According to r²SCAN+rVV10, Cs3Bi2Sb5 in P41 has a mass density of 5.10 g/cm^3 and a cohesive energy of the solid of 2.50 eV per atom.